harmonic transition-state theory on r2SCAN+rVV10//rev-vdW-DF2 run on elementary step cyclo[CCCHCHCCCHCH]_ads → CHCHCCCHCHCC_ads at the Al/Ir-terminated IrAl(110) surface (remark: the same calculation in rev-vdW-DF2 missed its lab check on barriers) finished: base-10 logarithm of the forward reaction rate constant in s⁻¹ at 200 °C = -8.2, base-10 logarithm of the forward reaction rate constant in s⁻¹ at 300 °C = -4.3, base-10 logarithm of the forward reaction rate constant in s⁻¹ at 400 °C = -1.6, log₁₀ of the backward rate constant kb (s⁻¹) at 300 °C = -4.4
harmonic transition-state theory on optB88-vdW//rev-vdW-DF2 run on surface reaction CCHCCHCO_ads → CHCCHC_ads + CO_ads over Ru(0001) (remark: the same calculation in rev-vdW-DF2 missed its lab check on barriers) finished: base-10 logarithm of the forward reaction rate constant in s⁻¹ at 200 °C = 4.2, base-10 logarithm of the forward reaction rate constant in s⁻¹ at 300 °C = 5.9, base-10 logarithm of the forward reaction rate constant in s⁻¹ at 400 °C = 7.1, log₁₀(k_−1/s⁻¹), reverse step, per site with θ = 1 for each reacting adsorbate, T = 300 °C = 0.3
harmonic transition-state theory on optB88-vdW//rev-vdW-DF2 run on the reaction AlBr2* → AlBr* + Br* on Al-terminated γ-TiAl(110) (remark: the same calculation in rev-vdW-DF2 missed its lab check on barriers) finished: base-10 logarithm of the forward reaction rate constant in s⁻¹ at 200 °C = 9.6, base-10 logarithm of the forward reaction rate constant in s⁻¹ at 300 °C = 10.1, base-10 logarithm of the forward reaction rate constant in s⁻¹ at 400 °C = 10.4, log₁₀(k_−1/s⁻¹), reverse step, per site with θ = 1 for each reacting adsorbate, T = 300 °C = 11.6
harmonic transition-state theory on optB88-vdW//rev-vdW-DF2 run on reaction AlH(acac)* → AlH* + acac* on Al-terminated θ-CuAl2(001), acac: acetylacetonate (remark: the same calculation in rev-vdW-DF2 missed its lab check on barriers; the surface itself rearranges) finished: base-10 logarithm of the forward reaction rate constant in s⁻¹ at 200 °C = 4.0, base-10 logarithm of the forward reaction rate constant in s⁻¹ at 300 °C = 5.6, base-10 logarithm of the forward reaction rate constant in s⁻¹ at 400 °C = 6.8, log₁₀(k_−1/s⁻¹), reverse step, per site with θ = 1 for each reacting adsorbate, T = 300 °C = 8.1
harmonic transition-state theory on optB88-vdW//rev-vdW-DF2 run on reaction AlH2(Cp)* → AlH2* + (Cp)* on Al/Rh-terminated RhAl(110) (remark: the same calculation in rev-vdW-DF2 missed its lab check on barriers) finished: base-10 logarithm of the forward reaction rate constant in s⁻¹ at 200 °C = 10.6, base-10 logarithm of the forward reaction rate constant in s⁻¹ at 300 °C = 11.1, base-10 logarithm of the forward reaction rate constant in s⁻¹ at 400 °C = 11.5, log₁₀(k_−1/s⁻¹), reverse step, per site with θ = 1 for each reacting adsorbate, T = 300 °C = 10.2, log10 of the probability of reaction per surface impingement from the gas at 300 °C = 0.0
harmonic transition-state theory on optB88-vdW//rev-vdW-DF2 run on reaction Ti(CH3CH(CH3)O)3N* → Ti(CH3CH(CH3)O)3* + N* on N/Ti-terminated TiN(100) (remark: the same calculation in rev-vdW-DF2 missed its lab check on barriers; the saddle has no imaginary mode on a rigid slab) finished: base-10 logarithm of the forward reaction rate constant in s⁻¹ at 200 °C = -13.6, base-10 logarithm of the forward reaction rate constant in s⁻¹ at 300 °C = -8.9, base-10 logarithm of the forward reaction rate constant in s⁻¹ at 400 °C = -5.5
harmonic transition-state theory on optB88-vdW//rev-vdW-DF2 run on reaction ScCp2Cl* → ScCp2* + Cl* on Al/Sc-terminated Al3Sc(111) (remark: the same calculation in rev-vdW-DF2 missed its lab check on barriers) finished: base-10 logarithm of the forward reaction rate constant in s⁻¹ at 200 °C = 9.5, base-10 logarithm of the forward reaction rate constant in s⁻¹ at 300 °C = 10.0, base-10 logarithm of the forward reaction rate constant in s⁻¹ at 400 °C = 10.4, log₁₀(k_−1/s⁻¹), reverse step, per site with θ = 1 for each reacting adsorbate, T = 300 °C = 10.8, log10 of the probability of reaction per surface impingement from the gas at 300 °C = 0.0
harmonic transition-state theory on r2SCAN+rVV10//rev-vdW-DF2 run on SiH4(ads) → SiH3(ads) + H(ads) on MoSi2(112) (tetragonal, Si termination, O precoverage 7.3 nm⁻²), in-plane cell area 1.24 nm² (remark: the same calculation in rev-vdW-DF2 missed its lab check on clean surfaces' barriers; the surface itself rearranges; the layer rearranges into a lower form than its reference; the layer has a lower arrangement that the search missed; counts from the reactant's rearranged layer; may include a further rebuilding of the surface) finished: base-10 logarithm of the forward reaction rate constant in s⁻¹ at 200 °C = 3.5, base-10 logarithm of the forward reaction rate constant in s⁻¹ at 300 °C = 4.9, base-10 logarithm of the forward reaction rate constant in s⁻¹ at 400 °C = 5.9, log₁₀(k_−1/s⁻¹), reverse step, per site with θ = 1 for each reacting adsorbate, T = 300 °C = -6.2
harmonic transition-state theory on rev-vdW-DF2 run on SiIOC(CH3)(CHC(CH3)(O))_ad → acac_ad + SiI_ad on RhSi(011) (MnP prototype, Si termination, b < a < c), acac: acetylacetonate (remark: this method missed its lab check on barriers) finished: base-10 logarithm of the forward reaction rate constant in s⁻¹ at 200 °C = -0.3, base-10 logarithm of the forward reaction rate constant in s⁻¹ at 300 °C = 2.3, base-10 logarithm of the forward reaction rate constant in s⁻¹ at 400 °C = 4.2, log₁₀(k_−1/s⁻¹), reverse step, per site with θ = 1 for each reacting adsorbate, T = 300 °C = 10.9
harmonic transition-state theory on rev-vdW-DF2 run on RhCl(CO)2* + Zn* → Rh(CO)2* + ZnCl* step on the (111) surface of Rh (remark: this method missed its lab check on barriers; close to its periodic image, so may depend on the cell's size; a lower path, on which other bonds change too, may exist) finished: lg(kf/s⁻¹) at 200 °C, site-normalised, unit coverages = 8.2, lg(kf/s⁻¹) at 300 °C, site-normalised, unit coverages = 9.1, lg(kf/s⁻¹) at 400 °C, site-normalised, unit coverages = 9.8, log₁₀(k_−1/s⁻¹), reverse step, per site with θ = 1 for each reacting adsorbate, T = 300 °C = 8.8
harmonic transition-state theory on r2SCAN+rVV10//rev-vdW-DF2 run on surface step CH3CH2CHC(ads) → CH3CHCHC(ads) + H(ads) on CsCl-structured RuSi(110) with mixed Ru/Si termination (remark: the same calculation in rev-vdW-DF2 missed its lab check on barriers) finished: base-10 logarithm of the forward reaction rate constant in s⁻¹ at 200 °C = -0.2, base-10 logarithm of the forward reaction rate constant in s⁻¹ at 300 °C = 2.0, base-10 logarithm of the forward reaction rate constant in s⁻¹ at 400 °C = 3.6, log₁₀(k_−1/s⁻¹), reverse step, per site with θ = 1 for each reacting adsorbate, T = 300 °C = 3.3
harmonic transition-state theory on rev-vdW-DF2 run on CH3C(N)NH2* dissociation to CH3C(N)NH* + H* at the (0001) surface of cobalt (remark: this method missed its lab check on barriers) finished: base-10 logarithm of the forward reaction rate constant in s⁻¹ at 200 °C = 3.6, base-10 logarithm of the forward reaction rate constant in s⁻¹ at 300 °C = 5.2, base-10 logarithm of the forward reaction rate constant in s⁻¹ at 400 °C = 6.2, log₁₀(k_−1/s⁻¹), reverse step, per site with θ = 1 for each reacting adsorbate, T = 300 °C = 4.3
harmonic transition-state theory on RPBE//rev-vdW-DF2 run on BH2* dissociation to BH* + H* at the (111) surface of nickel finished: base-10 logarithm of the forward reaction rate constant in s⁻¹ at 200 °C = 12.2, base-10 logarithm of the forward reaction rate constant in s⁻¹ at 300 °C = 12.4, base-10 logarithm of the forward reaction rate constant in s⁻¹ at 400 °C = 12.6, log₁₀(k_−1/s⁻¹), reverse step, per site with θ = 1 for each reacting adsorbate, T = 300 °C = 10.9
harmonic transition-state theory on r2SCAN+rVV10//rev-vdW-DF2 run on elementary step CH3N* + * → CH2N* + H* on Mo5Si3(110) with Si termination (remark: the same calculation in rev-vdW-DF2 missed its lab check on barriers) finished: base-10 logarithm of the forward reaction rate constant in s⁻¹ at 200 °C = 2.3, base-10 logarithm of the forward reaction rate constant in s⁻¹ at 300 °C = 4.1, base-10 logarithm of the forward reaction rate constant in s⁻¹ at 400 °C = 5.4, log₁₀(k_−1/s⁻¹), reverse step, per site with θ = 1 for each reacting adsorbate, T = 300 °C = 6.0
harmonic transition-state theory on optB88-vdW//rev-vdW-DF2 run on *C2H4 → *CH2CH + *H on C54-TiSi2(111) (Si-terminated) (remark: the same calculation in rev-vdW-DF2 missed its lab check on barriers) finished: base-10 logarithm of the forward reaction rate constant in s⁻¹ at 200 °C = 6.4, base-10 logarithm of the forward reaction rate constant in s⁻¹ at 300 °C = 7.5, base-10 logarithm of the forward reaction rate constant in s⁻¹ at 400 °C = 8.4, log₁₀(k_−1/s⁻¹), reverse step, per site with θ = 1 for each reacting adsorbate, T = 300 °C = 6.6, log10 of the probability of reaction per surface impingement from the gas at 300 °C = -3.1
harmonic transition-state theory on rev-vdW-DF2 run on reaction Mo(N(CH3)2)(NH)* → Mo(N(CH3)2)N* + H* on Mo/N-terminated β-Mo2N(001) (remark: this method missed its lab check on barriers) finished: base-10 logarithm of the forward reaction rate constant in s⁻¹ at 200 °C = 1.4, base-10 logarithm of the forward reaction rate constant in s⁻¹ at 300 °C = 3.4, base-10 logarithm of the forward reaction rate constant in s⁻¹ at 400 °C = 4.9, log₁₀(k_−1/s⁻¹), reverse step, per site with θ = 1 for each reacting adsorbate, T = 300 °C = 3.6